| Compound | Space group | Functional | Reflectance (λ = 450 nm) [%] | Reflectance (λ = 550 nm) [%] | Reflectance (λ = 633 nm) [%] | Reflectance (λ = 650 nm) [%] |
|---|---|---|---|---|---|---|
| LaCoRuSi2 | I-4m2 | r²SCAN | 44 | 41 | 47 | 47 |
| TeSeF | P-1 | r²SCAN+rVV10 | 39 | 40 | 40 | 41 |
| Zn₁₇Sc₂ | R-3m | r²SCAN | 63 | 57 | 57 | 58 |
| Ba2NiPtO6 | Fm-3m | r²SCAN+U | 16 | 8 | 19 | 25 |
| InV₆Ge | Pm-3 | r²SCAN | 55 | 57 | 55 | 55 |
| Sc2NiGe2 | P4/mbm | r²SCAN | 47 | 48 | 49 | 49 |
| AuPtBaAs₂ | P4/nmm | r²SCAN | 43 | 43 | 41 | 43 |
| NbGe | P2₁3 | r²SCAN | 46 | 48 | 53 | 53 |
| Y₄As₃Te | Pmmm | r²SCAN+rVV10 | 35 | 33 | 30 | 30 |
| Al₁₂Cu₇Ca₂ | P-3 | r²SCAN | 65 | 67 | 65 | 64 |
| Y3PdAu2 | P4/mmm | r²SCAN | 24 | 37 | 59 | 64 |
| AlWSi | Fdd2 | r²SCAN | 43 | 48 | 49 | 49 |
| ordered Ti₅Ge₁.₅Si₁.₅ | P-62m | r²SCAN | 48 | 55 | 56 | 56 |
| In₈PdCa₂ | P4/mmm | r²SCAN | 75 | 76 | 78 | 78 |
| Al₂AuCu₅ | Pbam | r²SCAN | 51 | 48 | 71 | 77 |
| NbRh₃Ba₄O₁₂ | R-3m | r²SCAN | 23 | 20 | 17 | 17 |
| Sn₃Pt₂Sc₃ | P-62m | r²SCAN | 53 | 54 | 58 | 58 |
| InAg₂Mg₇ | P3m1 | r²SCAN | 78 | 75 | 71 | 69 |
| BiSb | R3m | r²SCAN+rVV10 | 80 | 78 | 74 | 73 |
| Zn₂CuIr | I4/mmm | r²SCAN | 54 | 61 | 65 | 65 |
| Pd3Sb2S2 | I213 | r²SCAN | 49 | 51 | 54 | 55 |
| AuDyGe | P6₃mc | r²SCAN | 60 | 63 | 58 | 57 |
| ScHf3Ni4 | Pm | r²SCAN | 49 | 55 | 55 | 54 |
| Ba3Cu2Ge4 | C2/m | r²SCAN | 36 | 37 | 41 | 42 |